In2SnBi in P4mm was studied in r2SCAN+rVV10, where its V/N equals 27.7 A^3/atom.